Calculated properties

| Crystal | System | Method | Remark | Shortest interfacial Mg-Cu bond, adsorbate Mg to substrate Cu [Å] | Shortest interfacial C-Cu bond, adsorbate C to substrate Cu [Å] | Largest adsorption-induced change in Mg-C bond length [Å] | Largest C-C bond length change upon adsorption [Å] |
|---|---|---|---|---|---|---|---|
| MgCp2 adsorbed on bare Cu(111) | coverage 1.14 × 10¹⁴ cm⁻², molecular state | r²SCAN+rVV10 | partly dissociated, with a bond stretched by over 18%; at best metastable, as a reacted form is lower in r2SCAN+rVV10 | 2.59 | 2.27 | 1.266 | -0.019 |